According to HSE06+D3, pirquitasite (Ag₂ZnSnS₄) (space group I-4) has a calculated bandgap energy of 1.7 eV.